According to detailed balance with unit sticking on RPBE//rev-vdW-DF2, Mo(110) with adsorbed CH₂CO (remark: the same calculation in rev-vdW-DF2 missed its lab check on binding energies) has a log10 of the desorption rate constant in s⁻¹ (200 °C) of -1.2, a log10 of the desorption rate constant in s⁻¹ (300 °C) of 2.1 and a log10 of the desorption rate constant in s⁻¹ (400 °C) of 4.4. At the detailed balance with unit sticking on RPBE//rev-vdW-DF2 level, WOI2 adsorbed on W(110) (remark: the same calculation in rev-vdW-DF2 missed its lab check on binding energies; some starts fell apart, so it may be short-lived) shows a log10 of the desorption rate constant in s⁻¹ (200 °C) of -26.3, a log10 of the desorption rate constant in s⁻¹ (300 °C) of -18.5 and a log10 of the desorption rate constant in s⁻¹ (400 °C) of -13.0. At the detailed balance with unit sticking on r2SCAN+rVV10//rev-vdW-DF2 level, EtCpH adsorbed on Co/Si-terminated CoSi2(110) (EtCpH: 1-ethylcyclopentadiene) (remark: the same calculation in rev-vdW-DF2 missed its lab check on binding energies) shows a log10 of the desorption rate constant in s⁻¹ (200 °C) of -0.2, a log10 of the desorption rate constant in s⁻¹ (300 °C) of 3.3 and a log10 of the desorption rate constant in s⁻¹ (400 °C) of 5.8. According to detailed balance with unit sticking on r2SCAN+rVV10//rev-vdW-DF2, adsorbed Al(CH₃CH(CH₃)O)Cl₂ on γ-TiAl(110) with Al termination (remark: the same calculation in rev-vdW-DF2 missed its lab check on binding energies; the slab's lower magnetic state isn't used) has a log10 of the desorption rate constant in s⁻¹ (200 °C) of -10.7, a log10 of the desorption rate constant in s⁻¹ (300 °C) of -5.7 and a log10 of the desorption rate constant in s⁻¹ (400 °C) of -2.2. According to detailed balance with unit sticking on r2SCAN+rVV10//rev-vdW-DF2, atomic I adsorbed on Ni-terminated δ-Ni2Si(100) (axes b < a < c) (remark: the same calculation in rev-vdW-DF2 missed its lab check on binding energies) has a log10 of the desorption rate constant in s⁻¹ (200 °C) of -19.9, a log10 of the desorption rate constant in s⁻¹ (300 °C) of -14.0 and a log10 of the desorption rate constant in s⁻¹ (400 °C) of -9.8. According to detailed balance with unit sticking on r2SCAN+rVV10//rev-vdW-DF2, SiH₂I₂ adsorbed on the (110) facet of Mo₃Si with Si as the terminating layer (remark: the same calculation in rev-vdW-DF2 missed its lab check on binding energies; some starts fell apart, so it may be short-lived) has a log10 of the desorption rate constant in s⁻¹ (200 °C) of -3.1, a log10 of the desorption rate constant in s⁻¹ (300 °C) of 0.4 and a log10 of the desorption rate constant in s⁻¹ (400 °C) of 2.9. According to detailed balance with unit sticking on optB88-vdW//rev-vdW-DF2, Ir(111) with adsorbed CH₃NC(CH₃)NCH₂ (remark: the same calculation in rev-vdW-DF2 missed its lab check on binding energies) has a log10 of the desorption rate constant in s⁻¹ (200 °C) of -13.9, a log10 of the desorption rate constant in s⁻¹ (300 °C) of -8.1 and a log10 of the desorption rate constant in s⁻¹ (400 °C) of -4.1. According to detailed balance with unit sticking on rev-vdW-DF2, CH3N(CH3)CH2C(CH3)O adsorbed on Ni/Si-terminated NiSi(010) (axes b < a < c) (remark: this method missed its lab check on binding energies) has a log10 of the desorption rate constant in s⁻¹ (200 °C) of -9.4, a log10 of the desorption rate constant in s⁻¹ (300 °C) of -4.1 and a log10 of the desorption rate constant in s⁻¹ (400 °C) of -0.5. At the detailed balance with unit sticking on r2SCAN+rVV10//rev-vdW-DF2 level, cyclo[CH(SiH3)CHCHCHCH] adsorbed on Si/Ti-terminated C54-TiSi2(131) (axes a < b < c) (remark: the same calculation in rev-vdW-DF2 missed its lab check on binding energies) shows a log10 of the desorption rate constant in s⁻¹ (200 °C) of -7.1, a log10 of the desorption rate constant in s⁻¹ (300 °C) of -2.5 and a log10 of the desorption rate constant in s⁻¹ (400 °C) of 0.8. According to detailed balance with unit sticking on rev-vdW-DF2, Hacac adsorbed on Co(0001) (Hacac: acetylacetone (enol)) (remark: this method missed its lab check on binding energies) has a log10 of the desorption rate constant in s⁻¹ (200 °C) of 7.3, a log10 of the desorption rate constant in s⁻¹ (300 °C) of 9.3 and a log10 of the desorption rate constant in s⁻¹ (400 °C) of 10.7. According to detailed balance with unit sticking on optB88-vdW//rev-vdW-DF2, Al/Ni-terminated NiAl(110) with adsorbed AlH₂F (remark: the same calculation in rev-vdW-DF2 missed its lab check on binding energies) has a log10 of the desorption rate constant in s⁻¹ (200 °C) of -2.7, a log10 of the desorption rate constant in s⁻¹ (300 °C) of 0.7 and a log10 of the desorption rate constant in s⁻¹ (400 °C) of 3.1. At the detailed balance with unit sticking on rev-vdW-DF2 level, Al(hfac)Cl2 adsorbed on Al-terminated θ-CuAl2(001) (hfac: hexafluoroacetylacetonate) (remark: this method missed its lab check on binding energies) shows a log10 of the desorption rate constant in s⁻¹ (200 °C) of -8.6, a log10 of the desorption rate constant in s⁻¹ (300 °C) of -3.8 and a log10 of the desorption rate constant in s⁻¹ (400 °C) of -0.4. At the detailed balance with unit sticking on optB88-vdW//rev-vdW-DF2 level, SiH4 adsorbed on Si-terminated ZrSi2(021) (axes c < a < b) (remark: the same calculation in rev-vdW-DF2 missed its lab check on binding energies) shows a log10 of the desorption rate constant in s⁻¹ (200 °C) of 11.5, a log10 of the desorption rate constant in s⁻¹ (300 °C) of 12.0 and a log10 of the desorption rate constant in s⁻¹ (400 °C) of 12.3. According to detailed balance with unit sticking on rev-vdW-DF2, Si-terminated TiSi(210) (lattice constants b < c < a) with adsorbed SiH₃N(CH₃)₂ (remark: this method missed its lab check on binding energies) has a log10 of the desorption rate constant in s⁻¹ (200 °C) of 1.9, a log10 of the desorption rate constant in s⁻¹ (300 °C) of 4.8 and a log10 of the desorption rate constant in s⁻¹ (400 °C) of 6.9. At the detailed balance with unit sticking on r2SCAN+rVV10//rev-vdW-DF2 level, HI adsorbed on Al-terminated Al3Ti(110) (remark: the same calculation in rev-vdW-DF2 missed its lab check on binding energies; some starts fell apart, so it may be short-lived) shows a log10 of the desorption rate constant in s⁻¹ (200 °C) of 11.9, a log10 of the desorption rate constant in s⁻¹ (300 °C) of 12.2 and a log10 of the desorption rate constant in s⁻¹ (400 °C) of 12.5. According to detailed balance with unit sticking on rev-vdW-DF2, MoCl5 adsorbed on Mo/Si-terminated tetragonal MoSi2(110) (remark: this method missed its lab check on binding energies) has a log10 of the desorption rate constant in s⁻¹ (200 °C) of -42.3, a log10 of the desorption rate constant in s⁻¹ (300 °C) of -31.7 and a log10 of the desorption rate constant in s⁻¹ (400 °C) of -24.3.